Simulation summary

| formula | space group | system | method | theoretical E<sub>g</sub> [eV] |
|---|---|---|---|---|
| SrIrRh2In4 | C2/m | - | HSE06 | 0.0 |
| ordered In<sub>0.5</sub>Al<sub>0.5</sub>S<sub>0.75</sub>Se<sub>0.25</sub> | - | 2D slab | PBEsol | 2.2 |
| tetragonal titanium orthosilicate | P-42<sub>1</sub>m | - | GW (G₀W₀@r2SCAN) | 3.6 |
| Y2FeC2 | C2/m | (001) surface, 5.6 Å film | HSE06 | 0.0 |